Calculated properties

## La2PdCuGe2 (P-6m2), +1.6% uniaxial strain along [1-100]
HSE results
remark: without LO-TO splitting
top zone-centre optical mode: 215 1/cm

## Ge5Si (No. 156), +1.6% strain along [0001], no Poisson relaxation
Tersoff (force field) results
strain energy: 2.908 meV/atom
σ (uniaxial, tension positive): 2.601 GPa

## SbAsP6 (No. 146)
DD-r²SCANH+SOC results
calculated band gap: 1.2 eV

## GaZn2Nb (No. 123)
BEEF-vdW results
lowest optical phonon frequency at Γ (imaginary shown as negative): 142.0 1/cm

## TaP4 (C2/c)
r²SCAN results
E_form: -0.4 eV atom⁻¹

## AgZn3Ba4Ge4 (No. 121)
HSE results
V/N: 27 Å^3/atom

## Zn6S5Te (No. 8), +2% strain applied along the [010] axis
HSE results
remark: without LO-TO splitting
top zone-centre optical mode: 332 1/cm

## Zn2MgTe3 (No. 156)
HSE results
V/N: 31 Å^3/atom

## Zn3PbSe4 (No. 215)
HISS+SOC results
V/N: 26 Å^3/atom

## Al3InP4 (No. 38)
HISS results
calculated Eg^dir: 2.464 eV

## In2NaRbBr4 (No. 10), lattice fixed to that of KNaIn2Br4
r²SCAN results
remark: without LO-TO splitting
top zone-centre optical mode: 128 1/cm

## HfSe (P63/mmc)
RPA@r²SCAN results
energy relative to the P-6m2 phase: 126.6 meV/atom

## HgCd2STe2 (No. 44)
revTPSS results
remark: doubtful: it includes the strain energy of another functional's geometry
E_form: -0.3 eV atom⁻¹

## AlZnAuTi (No. 47)
HSE results
bulk modulus B0: 130 GPa

## Cd2Ir3Zr2 (No. 166), -1.2% strain applied along the [1-100] axis
PET-OMat-S (machine-learned potential) results
remark: without LO-TO splitting
top zone-centre optical mode: 198 1/cm

## wurtzite GaAs (No. 186), (11-20) in-plane biaxial strain of -1.5%
PET-OMAD-S (machine-learned potential) results
lattice thermal conductivity at room temperature, averaged over x, y and z: 28.45 W m-1 K-1
lattice thermal conductivity perpendicular to the c axis at room temperature: 28.37 W m-1 K-1
c-axis component of the lattice thermal conductivity tensor at room temperature: 28.62 W m-1 K-1
lattice thermal conductivity (κxx + κyy + κzz)/3 at room temperature with one isotope per element: 28.90 W m-1 K-1
experiment: unstrained GaAs (F-43m): thermal conductivity = 46 W/(m K) (typical value), thermal conductivity = 0.455 W/(cm K) (300 K, lattice part); unstrained GaAs (zincblende, F-43m): thermal conductivity = 45.5 W/(m K) (300 K)